| crystal | theory | remark | result |
|---|---|---|---|
| amorphous silicon scandium aluminum titanium oxynitride (Si$_{0.36}$Sc$_{0.28}$Al$_{0.26}$Ti$_{0.1}$O$_{1.153}$N$_{0.384}$) | r2SCAN meta-GGA | a learned potential made the glass | calculated energy gap including band tails 2.53 eV |
| amorphous zinc indium oxide (In/(Zn+In) = 0.4) | r2SCAN with HSE06's shift | a learned potential made the glass | RI at 633 nm 2.146 |
| a-In$_{0.46}$Ge$_{0.23}$Sn$_{0.17}$Zn$_{0.14}$O$_{1.63}$ | r2SCAN with HSE06's shift | a learned potential made the glass | calculated optical band gap E$_g$ from the Tauc plot 2.35 eV; RI at 633 nm 2.035 |
| a-In$_{0.74}$Ga$_{0.14}$Al$_{0.06}$Ge$_{0.06}$O$_{1.53}$ | r2SCAN+rVV10 | a learned potential made the glass | material density 6.339 g/cm3; modulus of elasticity 108 GPa; ⟨CN_cation⟩ 5.36; avg. bond length 2.092 Å; ΔE$_f$ -1.89 eV/atom |
| a-Hf$_{0.67}$Ti$_{0.27}$Nb$_{0.06}$O$_{2.03}$ | r2SCAN with HSE06's shift | a learned potential made the glass | calculated optical band gap E$_g$ from the Tauc plot 4.30 eV; RI at 633 nm 2.171 |
| a-In$_{0.57}$Ga$_{0.33}$Si$_{0.1}$O$_{1.55}$ | r2SCAN with HSE06's shift | a learned potential made the glass | RI at 633 nm 1.977 |
| amorphous indium zinc oxide (Zn/(In+Zn) = 0.35) | r2SCAN with HSE06's shift | a learned potential made the glass | RI at 633 nm 2.165 |
| a-Sn$_{0.46}$Zn$_{0.28}$Si$_{0.26}$O$_{1.72}$ | r2SCAN+rVV10 | a learned potential made the glass | material density 5.244 g/cm3; modulus of elasticity 99.4 GPa; ⟨CN_cation⟩ 4.97; avg. bond length 1.956 Å; ΔE$_f$ -2.04 eV/atom |
| amorphous silicon aluminum zirconium oxynitride (Si$_{0.56}$Al$_{0.25}$Zr$_{0.19}$O$_{1.272}$N$_{0.402}$) | r2SCAN with HSE06's shift | a learned potential made the glass | calculated optical band gap E$_g$ from the Tauc plot 4.28 eV; RI at 633 nm 1.830 |
| amorphous N55Si45 at 3.016 g/cm³ | r2SCAN+rVV10 | a learned potential made the glass | modulus of elasticity 260 GPa; average atomic coordination 3.48; avg. bond length 1.777 Å; ΔE$_f$ -0.994 eV/atom; pressure -2.9 GPa |
| a-In$_{0.4}$Zn$_{0.26}$Al$_{0.23}$Sn$_{0.11}$O$_{1.42}$ | r2SCAN meta-GGA | a learned potential made the glass | total dielectric constant (electronic + ionic) 12.9 |
| amorphous hafnium zirconium oxynitride (Hf$_{0.79}$Zr$_{0.21}$O$_{1.797}$N$_{0.135}$) | r2SCAN with HSE06's shift | a learned potential made the glass | calculated optical band gap E$_g$ from the Tauc plot 4.31 eV; RI at 633 nm 2.180 |
| amorphous indium tin zinc oxide (Sn/(In+Sn+Zn) = 0.24, Zn/(In+Sn+Zn) = 0.2) | r2SCAN meta-GGA | a learned potential made the glass | total dielectric constant (electronic + ionic) 15.9 |
| amorphous Ge31Sb19Te28Se22 | r2SCAN with HSE06's shift | a learned potential made the glass | RI at 1550 nm 4.401 |
| a-Sn$_{0.71}$Ge$_{0.29}$O$_x$ | r2SCAN+rVV10 | a learned potential made the glass | material density 5.876 g/cm3; modulus of elasticity 104 GPa; ⟨CN_cation⟩ 5.44; avg. bond length 1.999 Å; ΔE$_f$ -1.70 eV/atom |
| a-Se$_{0.59}$Sb$_{0.28}$Ge$_{0.13}$ | r2SCAN with HSE06's shift | a learned potential made the glass; this method failed a lab check: Tauc gap, between like materials | calculated optical band gap E$_g$ from the Tauc plot 1.35 eV |